At the r2SCAN on r2SCAN+rVV10 geometries level, a surface Cu atom (bonded to H and 8 Cu; level with the adsorbate-free surface's top heavy atom; one of 3 alike) beside reacted GeH4 (split into GeH3 (on Cu) and H (on Cu)) on clean Cu(100) (coverage 0.99 per nm²) (remark: other products may be lower) shows a Bader charge on Cu in the ground state of 0.05 e and an atoms-in-molecules (AIM) charge on Cu with the core vacancy present and its charge counted of 0.52 e.
According to r2SCAN meta-GGA, copper substituting for silicon (CuSi) in NbSi2 in P6222, No. 180 has a Cu Bader charge of -0.31 e, a μ(Cu) of 0 Bohr magnetons, a relaxation volume of 1.2 Å³, a minimum Cu-Si distance of 2.50 Å and a minimum Cu-Nb distance of 2.67 Å.